Compound & Symmetry & Case & Method & Near-Fermi-level density of states (DOS, window half-width ≈ 0.2 eV) [states/eV per atom] & Mean Fermi velocity ⟨v$_F$⟩ [10⁵ m/s] \\
\hline
WNb & P2$_1$/m & with the lattice vectors of TaNb & TPSS & 0.805 & 5.297 \\